In2NiY (Cmcm, orthorhombic), r2SCAN-optimized geometry with lattice parameters a < c < b | HSE06 + Boltzmann transport with a constant mean free path (remark: the same calculation in r2SCAN missed its lab check) | single-band carrier concentration at 295 K from the absolute value of the mean R_H: 1.74 ×10²² cm⁻³ | ratio of Hall mobility to mean free path (in nm) at 295 K: 1.89 cm²/Vs
β-N4Si3, Ag_{Si} defect, total magnetic moment 2 μB for q = -1 and 1 μB for q = -2 | HISS | ΔQ (-1/-2): 1.45 amu^½ Å | maximum ionic displacement between the -1 and -2 charge states: 0.10 Å
dissociation of adsorbed cyclo[CCCH2CH2CCCH2CH] into cyclo[CCCH2CHCCCHCH2]* and H* on Rh(211) | harmonic transition-state theory on RPBE//rev-vdW-DF2 | lg(k_fwd/s⁻¹) at 200 °C: 5.5 | lg(k_fwd/s⁻¹) at 300 °C: 6.8 | lg(k_fwd/s⁻¹) at 400 °C: 7.8 | log10 of the site-normalized backward rate constant in s⁻¹ at unit coverages, 300 °C: 6.2
substitutional Y on the Hf site with a paired O vacancy at the 180° domain boundary on the (100) plane in polar Pca2₁ Hf0.5Zr0.5O2, opposite tetragonal pattern in the two domains, no polar-layer offset, cation species alternating plane by plane along [001], defect complex of charge +1 at fractional coordinates (0, 0, 0) and (-0.25, -0.25, 0.25) of the nonpolar parent phase, 3-fold oxygen site, one complex per 51 Å² of wall | HSE06 on r²SCAN+rVV10 geometries (remark: not checked against measurements; the wall doesn't stay at some places; the wall slides freely from some places; the wall is held partway through a step, so it depends on the defects' spacing; uncorrected for its images' field, which can attract the wall) | defect binding energy at the domain wall, where positive values favor binding: 1.172 eV
isolated neutral Cs–Tl atom pair, pair energy minus the sum of the isolated-atom energies, lowest state found | scalar-relativistic ωB97M-V (remark: not checked against measurements) | potential energy of interaction with the atoms 0.4 Å apart: 9327.0 eV | potential energy of interaction with the atoms 0.45 Å apart: 6555.1 eV | potential energy of interaction with the atoms 0.5 Å apart: 4768.0 eV | potential energy of interaction with the atoms 0.6 Å apart: 2672.3 eV | potential energy of interaction with the atoms 0.7 Å apart: 1557.7 eV | potential energy of interaction with the atoms 0.8 Å apart: 956.8 eV
bare RuAl(110), Cl atom (in ClIn; bonded to In, and to Ru of the surface) of reacted InCl3 (split into ClIn (on Ru) and 2 × Cl (on Al and Ru)), coverage 1.00 per nm² | r²SCAN+rVV10 (remark: other products may be lower) | bond length d(Cl-In): 2.56 Å | Cl(adsorbate)-Ru(surface) bond distance: 2.45 Å | height relative to the topmost heavy atom of the surface before adsorption: 2.5 Å
Al(EtCp)(CH3)2 adsorbed on Al/Co-terminated CoAl(110) | RPBE//rev-vdW-DF2 (remark: the same calculation in rev-vdW-DF2 missed its lab check; some starts fell apart, so it may be short-lived) | E_ad (negative = bound): -0.40 eV | energy of formation from Al(s), CH4(g) and H2(g): 8.94 eV
Ge(001)-(2×1):H surface, apart from the reacting sites, reaction Cl* + H* → HCl(g) (recombinative desorption; both atoms leave one Ge atom) with both atoms from the first of two neighbouring top atoms that aren't dimerised (GeH-Cl and GeH-H), lateral cell area of 2.56 nm² | HSE06-D3(BJ)//r²SCAN+rVV10 (remark: not checked against measurements) | energy of reaction to the separated products: 1.51 eV | energy of reaction to the adsorbed products (desorption not included): 1.26 eV | energy required to desorb the gaseous product: 0.24 eV
SiO2 (amorphous), one H2O molecule, at the bottleneck of one simulation cell, within a ring of 11 Si and 11 O, centered 2.18 Å from the nearest atom of the unperturbed glass, shortest contact H···O 1.71 Å | PBE0-D3(BJ) on r²SCAN+rVV10 geometries (remark: the same calculation in r2SCAN+rVV10 missed its lab check on average over such films; a learned potential made the glass; a lower path may be missing; the top is approximate, as no saddle converged) | permeation barrier (highest point on the lowest-barrier path through the glass, relative to the free gas): 0.24 eV | bottleneck energy of the easiest diffusion path through the glass, relative to the most stable site: 0.73 eV
amorphous HfO2 with 6.7 OH/nm², reaction GaMe3 → GaMe2* + Me* (GaMe3 = trimethylgallium), 10 Pa gas pressure, 1.19 nm² cell | transition-state theory on optB88-vdW//r²SCAN+rVV10 (remark: r2SCAN+rVV10 missed its lab check on sticking probabilities; one patch of a glass that a learned potential made; with estimated vibrations) | decadic logarithm of the rate coefficient in s⁻¹ for reaction out of the adsorbed state at 250 °C: 5.6
amorphous In-Ga-Zn oxide (In:Ga:Zn = 2:1:1), In atom (bonded to 6 O; 3.46 Å from the defect) at interstitial H (charge -1; as a hydroxyl; nearest metals Zn at 2.4 Å, Ga at 2.9 Å, In at 2.9 Å, In at 2.9 Å and In at 3.0 Å) | HSE06 on r²SCAN geometries (remark: such values missed their lab check, which had only other elements; a learned potential made the glass; it may ionize in a larger cell; metals trap two of the electrons, and in HSE06 such forms are almost never as stable as charge +1) | ¹¹⁵In NMR quadrupolar coupling parameter C_Q: 116 MHz
amorphous InGaZnO4 (quenching rate = 270 K/ps) with one O atom replaced by N, O site, pre-defect nearest-neighbor distances 1.87 Å (Ga), 1.92 Å (Ga), 2.18 Å (In), 2.22 Å (Zn) | DD-PBE0 (remark: a learned potential made the glass; not checked against measurements, and a related check on crystals missed; one site in one model; may include the glass's own relaxation) | (+/-) transition level below the conduction band: 1.32 eV | (+/-) transition level above the valence band: 1.96 eV
bare Mo(110) surface, C atom (bonded to H, 2 C and Co, and to 2 Mo of the surface) of intact adsorbed CoCp2, areal coverage of 0.89 per square nanometer | r²SCAN+rVV10 (remark: partly dissociated, with a bond stretched by over 18%) | bond length d(C-H): 1.19 Å | smallest bonded C–C distance: 1.47 Å | largest bonded C–C distance: 1.50 Å | bond length d(C-Co): 2.42 Å | smallest r(C–Mo) to a substrate atom: 2.25 Å | longest C–Mo bond length to the surface: 2.51 Å
hexafluoroacetylacetone (enol) adsorbed on hydroxylated α-Al2O3(0001), with 15.3 bridging OH per nm², coverage 0.73 per nm², reacted: split into C5HO2F6 (unbound) and H (on O), 1 O-H bond opened | ωB97M-V//r²SCAN+rVV10 (remark: not checked against measurements; other products may be lower) | reaction energy for chemisorption from the gas, with reaction at the surface (negative = exothermic): -1.19 eV
pristine Ru(0001), reaction HfCl4 → HfCl4* (between the inhibitors) at a full inhibitor layer of butanal (bound by butanal → C4H7O* + ½ H2; 3.8 per nm²), slab cell with a surface area of 1.57 nm² | rev-vdW-DF2//r²SCAN+rVV10 (remark: not checked against measurements; the inhibitors move aside, over an unknown barrier; the top may be a constrained point on the way into the layer) | TS energy relative to separated reactants: -0.26 eV | transition-state energy relative to the adsorbed state: 0.16 eV
zinc-blende-type AlN alloyed with Mg and Zr at cation fractions of 25% and 25%, respectively, σ = 0, single SQS configuration, Al24Mg12Zr12N48 | r²SCAN+rVV10 | mean Al charge state from Bader partitioning, positive for electron loss: 2.48 e | mean Zr charge state from Bader partitioning, positive for electron loss: 2.25 e | mean Mg charge state from Bader partitioning, positive for electron loss: 1.69 e | mean N charge state from Bader partitioning, positive for electron loss: -2.22 e
I/IrSi(011), Si-terminated, axes b < a < c, lateral cell area: 1.57 nm² | RPBE//rev-vdW-DF2 (remark: not checked against measurements) | average formation energy per adsorbed species at 0.6 per square nanometre, relative to I2 in the gas phase: -1.15 eV | average formation energy per adsorbed species at 2.5 per square nanometre, relative to I2 in the gas phase: -1.06 eV | average formation energy per adsorbed species at 3.8 per square nanometre, relative to I2 in the gas phase: -1.02 eV | average formation energy per adsorbed species at 5.1 per square nanometre, relative to I2 in the gas phase: -0.97 eV | average formation energy per adsorbed species at 6.4 per square nanometre, relative to I2 in the gas phase: -0.81 eV | average formation energy per adsorbed species at 7.6 per square nanometre, relative to I2 in the gas phase: -0.71 eV
dissociation of adsorbed SiHCl3 into SiHCl2* and Cl* on Si-terminated t-MoSi2(112) (tetragonal) | rev-vdW-DF2 | Cl–Si distance in the transition state, breaking bond: 2.26 Å | TS imaginary mode frequency with a frozen slab (absolute value): 161 cm^-1 | net Bader charge of the adsorbate at the transition state: -0.29 e | change in forward activation energy on including zero-point energy: -0.06 eV
bare (001) surface of C54-TiSi2, surface Ti atom (bonded to 8 Si, and to Cl and Al of the adsorbate; 0.1 Å above the adsorbate-free surface's top heavy atom) beside reacted AlCl3 (inserted into a surface bond), areal coverage of 0.64 per square nanometer | RPBE ΔSCF on r²SCAN+rVV10 geometries (remark: its lab check passed, but had no case like this; the thin slab distorts; the surface is metastable, as it has a lower form; other products may be lower) | Ti 2p3/2 binding energy shift relative to the substrate peak: 0.73 eV
AlN(0001) with 0.75 ML NH2 and 0.25 ML NH3 together capping every top Al atom, Ga atom (bonded to 3 C, and to N of the surface) of intact adsorbed GaMe3, areal coverage of 1.00 per square nanometer | HSE06 ΔSCF on r²SCAN+rVV10 geometries (remark: its lab check passed, but had no case like this; the slab has an unscreened polarization field; the slab's own field lowers the top's lines by roughly 0.55 eV against the substrate's; its calibration, in a metal, may not carry over) | E_B(Ga 2p3/2) (adsorbate-free surface E_vac = 0, calibrated to one experimental line): 1120.44 eV
a-SiBCN containing 8 at.% H (Si28B24N54C8H10 cell), reaction B-N + H2 → B-H + H-N of one molecule with one B-N bond, one scissile bond of 1.46 Å, chosen for a low-energy TS, B under attack linked to 1 N and 2 C, leaving-group N linked to 1 B and 2 Si at 98° and 130° to the scissile bond | r²SCAN on r²SCAN+rVV10 geometries (remark: barely checked against measurements; the glass is a bond-switching model; this glass's gap and easiest reactions may be those of defects; probably about 0.2 eV too low, to judge by coupled cluster on molecules; the attacked bond doesn't fully break) | barrier height ΔE‡ relative to the infinitely separated molecule and glass: 1.10 eV | activation barrier ΔE‡ referenced to the molecule's most stable precursor state at the bond: 1.16 eV
isolated neutral Si–Ru atom pair, lowest state found, φ defined by V(r) = (Z_1Z_2e²/4πε_0r)φ(r) | scalar-relativistic r²SCAN (remark: not checked against measurements) | screening function φ(0.5 Å): 0.0652 | screening function φ(0.6 Å): 0.0446 | screening function φ(0.7 Å): 0.0316 | screening function φ(0.8 Å): 0.0227 | screening function φ(0.9 Å): 0.0160 | screening function φ(1 Å): 0.0110
InP (F-43m) with Mg on 3.12% of the In sites (6.1×10²⁰ cm⁻³), periodic array of neutral dopants, at the undoped r2SCAN+rVV10 lattice, no spin-orbit coupling | HSE06 on r²SCAN geometries (remark: this method missed its lab check) | upward shift of the absorption onset energy: 0.363 eV | hole optical effective mass: 0.507 m_0 | unscreened Drude plasma energy: 1.29 eV
bare NiAl (110) substrate, F atom (bonded to Si; one of 2 alike) of intact adsorbed SiF4, areal coverage of 1.08 per square nanometer | RPBE ΔSCF on r²SCAN+rVV10 geometries (remark: its lab check passed, but had no case like this; partly dissociated, with a bond stretched by over 18%) | F 1s binding energy (referenced to the Fermi level, calibrated to one measured line): 685.66 eV
In-Ga-Zn oxide (amorphous, 1:1:4 metal atomic ratio), Zn atom (neighbours O at 1.97, 1.98 and 2.02 Å; H at 1.63 Å; nearest metal Zn at 2.63 Å; 1.63 Å from the defect) at an O vacancy holding two H (charge 0; as two H on metals; the missing O was bonded to 1 In and 3 Zn; nearest metals Zn at 1.9 Å, Zn at 2.1 Å, Zn at 2.3 Å, In at 2.6 Å and Zn at 3.1 Å) | LAK on r²SCAN geometries (remark: such values missed their lab check; a learned potential made the glass) | QCC C_Q for Zn-67: 20.5 MHz | quadrupole asymmetry parameter η: 0.11
aq. reaction yielding H2O + Si(OH)3(OP(O)(OH)2) from H3PO4 + Si(OH)4, 1 molar in pure water, molecules treated as undissociated, explicit solvent omitted | LC-ωPBE-D3(BJ)/SMD//B3LYP-D4 (remark: checked against only a few measurements) | Gibbs free energy of reaction at 25 °C: 5.6 kJ mol⁻¹
c-In2O3, N_{i} defect, minimum-energy configuration at every charge state | DD-r²SCAN (remark: not checked against measurements) | relaxation volume in charge state +2 with the Fermi level at the valence band maximum: 11.8 Å^3 | trace of the relaxation volume tensor for q = +2, E_F at the CBM: 23.2 Å^3
SiMe3(NHSiMe3) adsorbed on hydroxylated bixbyite Y2O3(111), with 3.1 bridging OH per nm², molecular adsorption, coverage 0.52 nm⁻² | r²SCAN+rVV10 (remark: not checked against measurements) | energy of adsorption, negative when adsorption is favorable: -1.06 eV
the transition state of the gas-phase reaction MoOCl4 + SiH(OSiH3)3 → MoO(Si(OSiH3)3)Cl3 + HCl, singlet path; second reactant: a molecular model of a hydride; surface modeled: silica | ωB97X-V | r_H–Cl (forming bond): 1.64 Å | Mayer bond order of the forming H-Cl bond: 0.36
CO2 adsorbate on hydroxylated hexagonal wurtzite ZnO(10-10) with surface densities of 3.0 nm⁻² terminal OH, 3.0 nm⁻² bridging OH and 3.0 nm⁻² H2O, molecular adsorption, coverage 0.75 nm⁻² | ωB97M-V//r²SCAN+rVV10 (remark: not checked against measurements; at best metastable, as a reacted form is lower in r2SCAN+rVV10) | energy of adsorption, negative when adsorption is favorable: -0.35 eV
(111) surface of iridium with 25% of its fcc hollows occupied by oxygen in a 2×2 superstructure, O atom (bonded to O, and to 2 Ir of the surface) of intact adsorbed O3, areal coverage of 0.98 per square nanometer | r²SCAN on r²SCAN+rVV10 geometries (remark: at best metastable, as a reacted form is lower) | ground-state Bader charge of O: -0.40 e | Bader atomic charge q(O) in the core-hole final state, hole charge counted: -0.30 e | screening electrons gained by the adsorbate with the core hole (Bader count, which overstates charge transfer): 0.82
clean cobalt (0001) surface, ordered monolayer of the carboxylic acid C13H26O2 (R-COOH → RCOO* + ½ H2, R = dodecyl), 2-molecule cell, 5.44 molecules/nm² | optB88-vdW on rev-vdW-DF2 geometries (remark: not checked against measurements; noisy by about 0.05 eV) | substrate workfunction (WF) before SAM deposition: 5.24 eV